First-principles data

* a-InGaZnO$_4$ cooled at a rate of 3 × 10¹² K/s, O atom (of a hydroxyl; neighbours In at 2.19 Å (which has 6 O), In at 2.21 Å (6 O), In at 2.26 Å (6 O); H at 1.021 Å; 1.02 Å from the defect) at interstitial H (charge +1; as a hydroxyl; nearest metals Ga at 2.5 Å, Ga at 2.6 Å, In at 2.6 Å, In at 2.7 Å and In at 2.7 Å), broadened by 1 eV, energy scale aligned to the experimental peak of ZnO: LAK with a full core hole on r2SCAN geometries (remark: such values missed their lab check; a learned potential made the glass) O K-edge XANES onset energy at σ = 0.25 Mb 532.86 eV, O K-edge absorption centroid position in the 528–548 eV window 539.67 eV, energy position of peak 1 of 2 in the O K-edge X-ray absorption near-edge structure 534.6 eV, O K-edge NEXAFS peak energy (2nd peak out of 2) 540.0 eV